Compound, Space group, System, Functional, Remark, Result
H-free amorphous silicon oxycarbide (9% C) with one extra Ir atom, -, "defect charge +2, EF at mid-gap, mean over cells (lowest-energy site in each)", HSE06 on r2SCAN geometries, not checked against measurements; the glass is a bond-switching model, solution energy (against a free Ir atom) -0.83 eV
amorphous In-Ga-Zn oxide (In:Ga:Zn = 5:1:3), -, "O atom (bonded to 2 In and 2 Zn; 3.42 Å from the defect) at an O vacancy (charge 0; the missing O was bonded to 1 In, 1 Ga and 1 Zn; nearest metals Ga at 1.4 Å, Zn at 1.6 Å, In at 2.1 Å, Zn at 3.3 Å and Zn at 3.4 Å)", HSE06 on r2SCAN geometries, such values missed their lab check; a learned potential made the glass, quadrupole coupling C_Q of ¹⁷O 4.19 MHz
SiO₂ layer on Si₀.₇₅Ge₀.₂₅(001) strained to match silicon in-plane, -, "Si dangling bond (backed by two Si and one Ge, a model of the Pb1 centre) near the interface, 1.0 Å into the Si0.75Ge0.25 from interface 1, total charge 0, reaction: Si-H + NH3 → Si-NH2 + H2", HSE, one path at one site in one model; the bonds that change differ from those named; an end point may not be fully relaxed; not checked against measurements, reverse barrier 1.70 eV
"In-Ga-Zn oxide (amorphous, 4:2:3 metal atomic ratio)", -, "In atom (bonded to 5 O; 3.17 Å from the defect) at an O vacancy holding two H (charge 0; as two H on metals; the missing O was bonded to 1 In, 1 Ga and 2 Zn; nearest metals Ga at 1.6 Å, Zn at 1.9 Å, In at 2.5 Å, Zn at 2.7 Å and Zn at 3.4 Å)", LAK on r2SCAN geometries, "such values missed their lab check, which had only other elements; a learned potential made the glass; the sign means little, as η is near 1", quadrupole coupling C_Q of ¹¹⁵In -149 MHz
"NbSi₂(101̄2) surface reaction SiH₃Cl* → SiH₂Cl* + H* (Si-terminated slab, 13.7 at./nm² of preadsorbed Si)", -, surface cell area 1.53 nm², harmonic transition-state theory on r2SCAN+rVV10//rev-vdW-DF2, the same calculation in rev-vdW-DF2 missed its lab check on clean surfaces' barriers; the surface itself rearranges; the layer has a lower arrangement that the search missed, "log10 of the backward rate constant in s⁻¹ (300 °C, per site at unit coverages) -0.9"
"HfCl₃I + HI → HfCl₂I₂ + HCl TS (protolysis, gas phase)", -, reaction path with spin multiplicity 1, ωB97X-D3(BJ), -, magnitude of the imaginary frequency 456 cm-1; total Hirshfeld charge on the first reactant's atoms -0.06 e
reaction TiCpCl3* → Ti(cyclo[CCHCHCHCH])Cl3* + H* on Si/Ti-terminated C54-TiSi2(131) (axes a < b < c), -, -, optB88-vdW//rev-vdW-DF2, "the same calculation in rev-vdW-DF2 missed its lab check; the barrier may be too low, as DFT didn't follow the whole path; a much lower path may exist; it probably has a faster way to split", activation barrier from the adsorbed reactant 1.64 eV; energy of the transition state relative to the gas-phase reactant -1.22 eV
amorphous InGaO_x (In/Ga = 1/1), -, "Ga atom (bonded to 4 O; 3.46 Å from the defect) at an O vacancy holding one H (charge -1; as H on metal; the missing O was bonded to 1 In and 2 Ga; nearest metals Ga at 1.7 Å, In at 2.0 Å, Ga at 3.0 Å, Ga at 3.5 Å and Ga at 3.5 Å)", r²SCAN, "such values missed their lab check; a learned potential made the glass; it may ionize in a larger cell; metals trap two of the electrons, and in HSE06 such forms are almost never as stable as charge +1; includes a lasting rearrangement of the glass", quadrupole coupling C_Q of ⁷¹Ga -21.2 MHz; field-gradient asymmetry η 0.79
bare GaP(110), -, "etch step *GaCl2 + Cl2(g) → *GaCl2-Cl + Cl (on 1 P), where Cl is shared with Ga (Cl2 splitting its Cl-Cl bond; once the site has reacted with 2 Cl2), 1.25 nm² cell", RPBE//r2SCAN+rVV10, not checked against measurements; a barrierless path may exist; a higher saddle may lie on the way; a lower path may exist; the molecule first splits at other atoms; the saddle covers only a later part of the step; the saddle covers only part of the step, reverse barrier 0.08 eV
"thermal ALD of CoSi2 on Co/Si-terminated CoSi2(110) from Co(tmeda)Cl2, then SiH3Cl", -, "doses: 10 Pa for 2 s then 100 Pa for 10 s, with 5 s purges, tmeda: tetramethylethylenediamine", a mean-field microkinetic model on r2SCAN+rVV10//rev-vdW-DF2 (worse than guessing on published processes), "this model missed its lab check; growth from the precursor alone may be false; the model has no sink for the precursor's carbon, so any that stays limits growth; some by-products' volatility is assumed; no growth of CoSi2, with solid SiC favoured; that may be false, as this functional puts deposition too far uphill; not yet steady", net Co growth per cycle (100 °C) 0.032 atoms/nm²; net Si growth per cycle (100 °C) 0.065 atoms/nm²; net Co growth per cycle (400 °C) 0.0055 atoms/nm²; net Si growth per cycle (400 °C) 0.011 atoms/nm²
monoclinic HfO₂, No. 14, "Hf-site Al complexed with Hf-site Sc (Al_{Hf}–Sc_{Hf}), charge -1, spin 1/2, about C1 symmetry, nucleus: Hf with 7 O at 2.07 to 2.22 Å, 3.14 Å from the atom with the most spin", PBEsol on HSE06 geometries, this charge is never the stable one, net spin on the atom (in its Voronoi cell) -0.003 electrons
"GaN(10-10), with one OH on each top Ga and one H on each top N, after adsorbing 1.0 HF per nm²", -, 0.99 nm² cell, HSE06//r2SCAN+rVV10, "a rebuilt layer, which a real surface needn't reach", highest occupied level of the slab's upper half (relative to vacuum) -7.10 eV; lowest unoccupied level of the slab's upper half (relative to vacuum) -3.40 eV